crystal, space group, functional, double refraction, refractive index n
LiSrAs, "Pnma, no. 62", "r²SCAN, of the electrons alone, at long wavelengths", 0.054, 2.764